{"compound": "Ca₃HfTi₂O₉", "space_group": "P3̄m1", "system": "lattice parameters set to Sr₃HfTi₂O₉ values", "method": "r²SCAN", "hole mass (harmonic mean over directions) [m_e]": 1.331}
{"compound": "Bi₂Te₂Se", "system": "nanosheet", "method": "GGA-PBE", "hole mass (harmonic mean over directions) [m_e]": 0.515}
{"compound": "InScZnO4", "space_group": "R3m", "system": "-1.5% uniaxial strain along [1-100]", "method": "GGA-PBEsol", "hole mass (harmonic mean over directions) [m_e]": 1.842, "energy relative to the unstrained cell [meV/atom]": 1.428, "uniaxial stress, positive in tension [GPa]": -2.147}
{"compound": "HInO₂", "space_group": "Pmn2₁", "system": "ε_[001] = +1.5%, uniaxial", "method": "GGA-PBEsol", "remark": "doubtful", "hole mass (harmonic mean over directions) [m_e]": 1.673}